First-principles data

Crystal  Symmetry  System  Theory  Result  expt.
CeGeKS4  No. 4  -  r2SCAN+rVV10  separation of the two highest valence bands in the VBM spin channel 0.00 eV; magnitude of the VBM offset between spin channels 1.42 eV  -
SrYSn6  P4/mmm  -  DFT (r2SCAN)  electronic density of states at the Fermi level N(EF) 0.40 per eV per atom  -
C8H20Cu3N2O14P4  No. 2  -  r2SCAN+rVV10  conduction-band effective mass along b 3.9 m₀; electron mass 3° off the ab-plane normal 46 m₀  -
Zr8Co2Ru  C2/m  -  DFT (r2SCAN)  elastic stiffness C46 5.1 GPa  -
Hf3CuAl3Si2  P-62m  -  DFT (r2SCAN)  volume-normalised absorption cross-section of a small spherical particle in water over 400–700 nm 11 μm²/μm³; volume-normalised absorption cross-section of a small spherical particle in water over 700–1350 nm 4.3 μm²/μm³  -
Ti6PdIn  Pm-3  -  DFT (r2SCAN)  Drude plasma energy ħΩ_p 2.00 eV; vF,rms 1.63 ×10⁵ m/s; figure of merit ρ0λ 21.5 ×10⁻¹⁶ Ω m²  -
BiCl6CuTl2  No. 107  -  r2SCAN+rVV10  electron effective mass in the ab plane 0.39 m₀; electron mass parallel to the c-axis 0.40 m₀  -
NaMn2H2Si3BO11  P-1  -  r2SCAN+U  ΔEf -2.51 eV/atom  -
Cu3NiCr8S16  R3m  -  DFT (r2SCAN)  minimum nickel–sulfur bond distance d_min 2.22 Å; minimum copper–sulfur bond distance d_min 2.25 Å; minimum chromium–sulfur bond distance d_min 2.37 Å  -
Au3PdSr2Zn4  No. 115  -  DFT (r2SCAN)  lightness (L*) 86; CIELAB a* 1; b* 3; C*ab 3  -
SSn3Te2  No. 15  -  r2SCAN+rVV10  electronic density of states at the Fermi level N(EF) 0.002 per eV per atom  -
AcBa4Ir3O12  No. 12  -  DFT (r2SCAN)  separation of the two highest valence bands in the VBM spin channel 0.08 eV  -
Y2NiAl7  I41md  -  DFT (r2SCAN)  volume-normalised absorption cross-section of a small spherical particle in water over 400–700 nm 12 μm²/μm³; volume-normalised absorption cross-section of a small spherical particle in water over 700–1350 nm 3.7 μm²/μm³  -
Ba3Pt7Cu2  R-3m  -  DFT (r2SCAN)  volume-normalised absorption cross-section of a small spherical particle in water over 400–700 nm 16 μm²/μm³; volume-normalised absorption cross-section of a small spherical particle in water over 700–1350 nm 3.3 μm²/μm³  -
ScTlPo2  R-3m  -  r2SCAN+rVV10  volume-normalised absorption cross-section of a small spherical particle in water over 400–700 nm 6.5 μm²/μm³; volume-normalised absorption cross-section of a small spherical particle in water over 700–1350 nm 0.83 μm²/μm³  -
RhPtAl  Pnma  -  DFT (r2SCAN)  local magnetic moment on Rh 0.21 Bohr magnetons; local magnetic moment on Pt 0.07 Bohr magnetons  -
CuScTe2  C2/m  -  r2SCAN+rVV10  elastic stiffness C44 25.9 GPa; elastic stiffness C55 26.7 GPa; elastic stiffness C66 36.1 GPa; elastic stiffness C15 6.0 GPa; elastic stiffness C25 -5.4 GPa; elastic stiffness C35 -3.2 GPa  -
C4Ca3Ni  No. 12  -  DFT (r2SCAN)  lightness (L*) 57; CIELAB a* -2; b* -2; C*ab 3  -
arsenic selenide  No. 2  -  hybrid DFT (HSE06)  calculated band-gap energy 1.90 eV  As2Se3 (amorphous): optical gap 1.73 eV (optical absorption and reflectivity)
Ag2AuAsS4  I-4  -  hybrid DFT (HSE06)  calculated band-gap energy 0.91 eV  -
N3Sc2Zr  No. 71  -  DFT (r2SCAN)  EFG Vzz (Sc) -0.17 ×10²¹ V/m²; scandium electric field gradient (EFG) asymmetry parameter 0.75; Sc quadrupolar coupling magnitude 0.880 MHz; highest nuclear quadrupole resonance frequency of scandium 0.177 MHz; EFG Vzz (Zr) -0.44 ×10²¹ V/m²; zirconium electric field gradient (EFG) asymmetry parameter 0.73  -
Cu2InO4Sc  No. 164  -  hybrid DFT (HSE06)  calculated band-gap energy 2.11 eV  -
Y2SnSe4  Fd-3m  -  r2SCAN+rVV10  shear modulus G 5.5 GPa; modulus of elasticity 16.0 GPa; Poisson coefficient 0.45; ρ 4.74 g/cc; B 50.7 GPa; AU 0.01  -
AuCRuY2  No. 123  99Ru Mössbauer spectrum  DFT (r2SCAN)  Ru Mössbauer shift δ (w.r.t. Ru metal) 0.00 mm/s; quadrupole coupling eQV_zz at the Ru site -2.31 mm/s; EFG Vzz (Ru) -29.8 ×10²¹ V/m²; ruthenium electric field gradient (EFG) asymmetry parameter 0.00  -